Compound; Theory; Remark; ΔG of adsorption at 200 °C and a pressure of 10 Pa, harmonic adsorbate model [eV]; ΔG of adsorption at 300 °C and a pressure of 10 Pa, harmonic adsorbate model [eV]; ΔG of adsorption at 400 °C and a pressure of 10 Pa, harmonic adsorbate model [eV]
SiH3OCH3 adsorbed on Si-terminated ZrSi2(021) (c < a < b); rev-vdW-DF2; this method missed its lab check on binding energies; 0.49; 0.78; 1.07